Compound & Symmetry & Method & Result \\
\hline
YTiSi$_{2}$O$_{7}$ & C2, no. 5 & r2SCAN+U & mean Ti spin moment together with the spin it induces in its surroundings 1 Bohr magnetons \\
SrPtRuO$_{6}$ & P312, no. 149 & DFT (r2SCAN) & logarithmic volume derivative of the magnetic moment 0.14; bulk modulus of elasticity 90.2 GPa \\
C$_{14}$H$_{15}$N$_{3}$O & P2$_{1}$, no. 4 & r2SCAN+rVV10 & theoretical VBM–CBM gap 3.5 eV \\
BaSrCaWO$_{6}$ & Cm, no. 8 & r2SCAN shifted to the HSE06 gap & E$_{onset}$ (direct absorption, α = 1/μm) 4.81 eV; theoretical absorption onset energy minus bandgap 0.31 eV; E$_{onset}$ (direct absorption, α = 10/μm) 4.97 eV; direct optical absorption coefficient α at λ = 589 nm 0.00 per μm; ideal solar cell efficiency η (thickness L = 0.5 μm, direct absorption) 0.0 % \\
LaTaN$_{2}$ & R$\bar{3}$m, no. 166 & DFT (r2SCAN) & La 5d partial density of states at the Fermi level per eV per La atom 0.38; La 4f partial density of states at the Fermi level per eV per La atom 0.13; Ta 5d partial density of states at the Fermi level per eV per Ta atom 0.68; N 2p partial density of states at the Fermi level per eV per N atom 0.093 \\
ZrTiZn2 & P4/mmm & DFT (r2SCAN) & principal component of the electric field gradient at the zirconium site -1.42 ×10²¹ V/m²; η$_{Q}$(Zr) 0.00; Zr quadrupolar coupling magnitude 6.02 MHz; highest nuclear quadrupole resonance frequency of zirconium 1.81 MHz; principal component of the electric field gradient at the titanium site 0.48 ×10²¹ V/m²; η$_{Q}$(Ti) 0.00 \\
Rh2IrAl & I4/mmm & hybrid DFT (HSE06) & theoretical VBM–CBM gap 0.0 eV \\
Cs$_{2}$Ac$_{2}$ZrSe$_{6}$ & C2/m, no. 12 & r2SCAN+rVV10 & principal component of the electric field gradient at the zirconium site -0.87 ×10²¹ V/m²; η$_{Q}$(Zr) 0.91; Zr quadrupolar coupling magnitude 3.71 MHz; highest nuclear quadrupole resonance frequency of zirconium 0.995 MHz \\
La$_{3}$YS$_{4}$ & Cmmm, no. 65 & DFT (r2SCAN) & 44 component of the elastic stiffness tensor in Voigt notation 24.7 GPa; 55 component of the elastic stiffness tensor in Voigt notation 90.2 GPa; 66 component of the elastic stiffness tensor in Voigt notation 22.7 GPa \\
CaPdAuGe & P4/nmm, no. 129 & DFT (r2SCAN) & average Bader charge of Ca 1.43 e; average Bader charge of Pd -0.54 e; average Bader charge of Au -0.83 e; average Bader charge of Ge -0.07 e \\
L12 ZrPt3 & Pm-3m & DFT (r2SCAN) & average Bader volume of Zr 11.5 Å3; average Bader volume of Pt 17.9 Å3 \\
La5Al4Br4 & I4/mcm & r2SCAN+rVV10 & g(E$_{F}$) 0.48 per eV per atom \\